Computed values

MgScCu2 (Fm-3m, No. 225), under biaxial strain of -1% in the (111) plane; DFT-PBEsol; mean atomic volume 15.5 Å³ per atom
CaInO2I (C2/m, No. 12); MACE-MPA-0 (machine-learned potential); bulk elastic modulus 52 GPa
Ba2Zn4Bi3P (C222, No. 21); DFT-HSE06; ΔH_f -0.43 eV atom⁻¹
CdZn5S4Te2 (Cm, No. 8); PET-MAD-S 1.6 (machine-learned potential); Voigt–Reuss–Hill shear modulus 26.55 GPa; Young's modulus (Voigt–Reuss–Hill average) 69.52 GPa; ν_VRH 0.309; longitudinal wave velocity of the polycrystalline aggregate 4.442 km s⁻¹; v_t (polycrystal) 2.333 km s⁻¹; θ_D from the mean sound velocity 271.8 K